{"compound": "ordered SrHf0.5Ti0.5O3", "space_group": "Fm-3m", "method": "PET-MAD-S 1.6 (machine-learned potential)", "remark": "doubtful: the cell and its end members may not have kept one structure", "energy of mixing from SrTiO3 and SrHfO3 in the Pm-3m structure [meV/atom]": 3.548}